Computed values

Crystal; Functional; Remark; Em(Co_Cu–V_Cu) along [-111] [eV]; Em(Co_Cu–V_Cu) along [2-57] [eV]
Co diffusion along the Σ13 (431)[-111] symmetric tilt grain boundary in fcc Cu; RPBE; the same calculation in r2SCAN missed its lab check; 1.09; 1.09